r²SCAN run on tetragonal ordered Zr0.5Ti0.5N (P4/mmm, No. 123) finished: N(E) within ~0.2 eV of EF = 0.413 states/eV per atom, ⟨vF⟩ = 7.405 10⁵ m/s, energy per atom referenced to the P-6m2 structure = -67.96 meV per atom
GGA-PBEsol run on monoclinic W4NbTaTi2 (P2/m, No. 10), uniaxially strained by +0.75% along [100] finished: N(E) within ~0.2 eV of EF = 1.139 states/eV per atom, E_strained − E_unstrained = 0.458 meV per atom, uniaxial normal stress (compression negative) = 1.504 GPa
GGA-PBE run on antiperovskite AlMn3N finished: N(E) within ~0.2 eV of EF = 0.667 states/eV per atom, electron spin polarization in an energy window around EF = -25.96 %, largest local spin magnetic moment μ_spin = 0.997 μ_B
r²SCAN+rVV10 run on HfTlAlAs2 (P-4m2) finished: N(E) within ~0.2 eV of EF = 0.657 states/eV per atom
GGA-PBE run on trigonal Mo2HfC2Si (P3m1, No. 156), lattice parameters set to HfTa2C2Si values finished: N(E) within ~0.2 eV of EF = 0.830 states/eV per atom
GGA-PBEsol run on orthorhombic ordered PtGe0.5Si0.5 (Pmn21, No. 31), (010) in-plane biaxial strain of +1% finished: N(E) within ~0.2 eV of EF = 0.240 states/eV per atom, E_strained − E_unstrained = 2.367 meV per atom, average in-plane stress (σxx + σyy)/2 (tensile > 0) = 2.299 GPa
GGA-PBEsol run on ZnZr2 (I4/mmm), on the lattice of AuZr2 finished: N(E) within ~0.2 eV of EF = 1.101 states/eV per atom, ⟨vF⟩ = 3.142 10⁵ m/s
r²SCAN run on rhombohedral Sb5Sn (R32, No. 155) finished: N(E) within ~0.2 eV of EF = 0.523 states/eV per atom
LDA run on trigonal Nb2Te (P-3m1, No. 164) finished: N(E) within ~0.2 eV of EF = 0.990 states/eV per atom
vdW-DF-cx run on face-centered cubic Ta finished: N(E) within ~0.2 eV of EF = 1.193 states/eV per atom, ⟨vF⟩ = 5.769 10⁵ m/s
GGA-PBE run on tetragonal LaGe2TaO6 (P4/mmm, No. 123) finished: N(E) within ~0.2 eV of EF = 0.278 states/eV per atom
SCAN run on trigonal IrRu3 (P-3m1, No. 164), +2% (11-20) biaxial strain, out-of-plane dimension fixed finished: N(E) within ~0.2 eV of EF = 0.829 states/eV per atom
GGA-PBEsol run on TiNbGa2 (Pmmm), -1.5% biaxial strain in the (001) plane finished: N(E) within ~0.2 eV of EF = 0.484 states/eV per atom, ⟨vF⟩ = 4.845 10⁵ m/s, E_strained − E_unstrained = 6.657 meV per atom
revPBE run on orthorhombic TiWO4 (Cmmm, No. 65) finished: N(E) within ~0.2 eV of EF = 0.646 states/eV per atom
TPSS run on tetragonal Pb2Mg2Ba (P4/nmm, No. 129), (001) in-plane biaxial strain of -0.75% finished: N(E) within ~0.2 eV of EF = 0.217 states/eV per atom
GGA-PBE run on tetragonal ordered Ta0.5Nb0.5Se4 (P422, No. 89), -2.25% (001) biaxial strain, out-of-plane dimension fixed finished: N(E) within ~0.2 eV of EF = 0.260 states/eV per atom, E_strained − E_unstrained = 11.75 meV per atom, average in-plane stress (σxx + σyy)/2 (tensile > 0) = -3.444 GPa
GGA-PBE run on CoAgAl2 (P4/mmm), -1% biaxial strain in the (001) plane finished: N(E) within ~0.2 eV of EF = 0.350 states/eV per atom, electron spin polarization in an energy window around EF = 13.12 %, largest local spin magnetic moment μ_spin = 0.490 μ_B
optB88-vdW run on monoclinic Ti2Zr2Si3Ge (Pm, No. 6), applied [100]–[001] shear of +0.75% finished: N(E) within ~0.2 eV of EF = 0.282 states/eV per atom
GGA-PBEsol run on tetragonal Fe3Co (P4/mmm, No. 123), (001) in-plane biaxial strain of -1.5% finished: N(E) within ~0.2 eV of EF = 0.670 states/eV per atom, ⟨vF⟩ = 3.273 10⁵ m/s, electron spin polarization in an energy window around EF = 0.93 %, largest local spin magnetic moment μ_spin = 2.512 μ_B, average in-plane stress (σxx + σyy)/2 (tensile > 0) = -4.361 GPa
AM05 run on Nb2Ge3C5 (R3m) finished: N(E) within ~0.2 eV of EF = 0.358 states/eV per atom
r²SCAN run on monoclinic IrOsS4 (P2/m, No. 10), at 1.5 GPa finished: N(E) within ~0.2 eV of EF = 0.830 states/eV per atom
GGA-PBE run on orthorhombic Al2PtCo (Pmc21, No. 26) finished: N(E) within ~0.2 eV of EF = 0.576 states/eV per atom
AM05 run on tetragonal CaN2 (I4/mmm, No. 139) finished: N(E) within ~0.2 eV of EF = 0.455 states/eV per atom, ⟨vF⟩ = 5.376 10⁵ m/s
GGA-PBE run on trigonal HfTiCN (P3m1, No. 156) finished: N(E) within ~0.2 eV of EF = 0.579 states/eV per atom, ⟨vF⟩ = 3.108 10⁵ m/s